First-principles data

Within MACE-MPA-0 (machine-learned potential), NbMo8 (I4/mmm) (+1% biaxial strain parallel to (001)) is found to have a volume of 16.2 Å³/atom.
Ge3Si3N8 (R3) (+1.5% biaxial strain parallel to (0001)) was studied in GW (G₀W₀@r2SCAN), where its calculated bandgap energy equals 4.56 eV.
Within LDA, CuCrO2 (P63/mmc) (+1.5% biaxial strain in the (0001) plane, other dimensions held) is found to have a magnetic moment per atom of 0.75 μB per atom.
Pu5Si3 (I4/mcm) was studied in BLYP+SOC, where its magnetic moment per atom equals 2.99 μB per atom.
Ba4CaTe5 (R-3m) (+3% equibiaxial strain in (0001), other strain components zero) was studied in PET-OMat-S (machine-learned potential), where its ΔE vs. the undeformed cell equals 14.71 meV per atom and its average in-plane stress (σ_xx + σ_yy)/2 (tensile > 0) equals 1.756 GPa.
Tl2ZnF4 (I4/mmm) was studied in r2SCAN, where its average electron effective mass equals 0.46 mₑ.
W2CoCuAl4 (R-3m) (on the lattice of Ti2CoCuAl4) was studied in r2SCAN, where its calculated bandgap energy equals 0.00 eV.
FeRu3 (I4/mmm) was studied in PBEsol (remark: not the ground state), where its frequency of the lowest Γ-point optical mode (negative values denote imaginary frequencies) equals 146.8 cm⁻¹.
Within PBEsol, Be4CdSnS6 (P2/m) (remark: without LO-TO splitting) is found to have a highest optical phonon frequency at Γ of 493 cm⁻¹.
Within SevenNet-l3i5 (machine-learned potential), ScBiIn2O6 (P-6m2) is found to have a volume of 14.5 Å³/atom.
Sn2TiTe2Se4 (C2/m) was studied in rev-vdW-DF2 (remark: doubtful: it relaxed to a cell whose proportions differ from the given one's by over 8%), where its volume equals 26.7 Å³/atom.
NbWMo2Rh2 (Imm2) was studied in HSEsol, where its calculated bandgap energy equals 0.00 eV.
Within r2SCAN+D3(BJ), C5H4Br2OS2 (C2/c) (at p = 2 GPa) is found to have a frequency of the lowest Γ-point optical mode (negative values denote imaginary frequencies) of 50.98 cm⁻¹.
Within r2SCAN, Hf3Zr6Ti3Fe2Se4 (P31m) (at 1.5 GPa) is found to have a relative change in volume ΔV/V_0 of -1.114 %.
Within LDA, Ca2Ni2Al (Immm) is found to have a calculated bandgap energy of 0.00 eV.
BaPb3S4 (P4/mmm) was studied in r2SCAN, where its average electron effective mass equals 0.20 mₑ.